First-principles data

We ran rev-vdW-DF2 on the band of the Si-O stretch of OH bonded to Hf and Si (mixed with the motion of the slab's own bonds; one mode per cell) at the reacting site after the step B-O-H* + HfCl4 → B-O-HfCl3* + HCl (earlier: BCl3 binds at O-H and loses Cl as HCl, then H2O replaces the grafted group's Cl with OH, releasing HCl (twice)) on alpha-cristobalite SiO$_{2}$ (101) surface carrying 4.9 × 10¹⁴ single silanols/cm² (1.6 nm² cell) (remark: the product may have lower forms) and found that its average bond length for the stretching mode is 1.669 Å.